DFT results

## Ti₄O₅ [#87]
r²SCAN+U results
net magnetic moment μ: 0.00 Bohr magnetons per atom

## Ba₃Ag [#194]
r2SCAN results
net magnetic moment μ: 0.00 Bohr magnetons per atom

## RbBeAuS2 [Cccm]
r2SCAN results
net magnetic moment μ: 0.00 Bohr magnetons per atom

## NaScBr₄ [#13]
r2SCAN results
net magnetic moment μ: 0.00 Bohr magnetons per atom

## WMoC2 [P-6m2]
r2SCAN results
net magnetic moment μ: 0.00 Bohr magnetons per atom

## Cu₂ZnTcO₆ [#65]
r2SCAN results
net magnetic moment μ: 0.10 Bohr magnetons per atom

## KBaBiF₆ [#143]
HSE06 results
net magnetic moment μ: 0.00 Bohr magnetons per atom

## SrUTi₂O₆ [#31]
r2SCAN results
net magnetic moment μ: 0.21 Bohr magnetons per atom

## KLiGeF6 [P312]
HSEsol results
net magnetic moment μ: 0.00 Bohr magnetons per atom

## CrRuO₄ [#13]
PBE+U results
net magnetic moment μ: 0.00 Bohr magnetons per atom

## KLi₂Be₃P₃ [#12]
r2SCAN results
net magnetic moment μ: 0.00 Bohr magnetons per atom

## Pt₃Pb₂Se₂ [#166]
r2SCAN results
net magnetic moment μ: 0.00 Bohr magnetons per atom

## K₂CuAgC₄ [#136]
r2SCAN results
net magnetic moment μ: 0.00 Bohr magnetons per atom

## tetragonal double perovskite Sr₂CdWO₆ [#87]
PBE0 results
net magnetic moment μ: 0.00 Bohr magnetons per atom

## NaTiO₂F [#33]
r2SCAN results
net magnetic moment μ: 0.00 Bohr magnetons per atom

## Ca2ZnBi2 [Pmc21]
r²SCAN+rVV10 results
net magnetic moment μ: 0.00 Bohr magnetons per atom

## NaB₃O₅ [#15]
r²SCAN+rVV10 results
net magnetic moment μ: 0.00 Bohr magnetons per atom

## GdLuAl₄ [#216]
r2SCAN results
net magnetic moment μ: 1.31 Bohr magnetons per atom

## Cs2PaF7 [Pmmn]
r²SCAN+rVV10 results
net magnetic moment μ: 0.00 Bohr magnetons per atom

## TiVO₄ [#65]
HSE06 results
net magnetic moment μ: 0.17 Bohr magnetons per atom

## RaAg₂SnSe₄ [#23]
r²SCAN+rVV10 results
net magnetic moment μ: 0.00 Bohr magnetons per atom

## CsAu₃Se₂ [#164]
PBE results
net magnetic moment μ: 0.00 Bohr magnetons per atom

## CsFe₃Sb₅ [#191]
r2SCAN results
remark: the magnetic order is undecided
net magnetic moment μ: 0.90 Bohr magnetons per atom

## La₃RuI₃ [#11]
PBE results
net magnetic moment μ: 0.00 Bohr magnetons per atom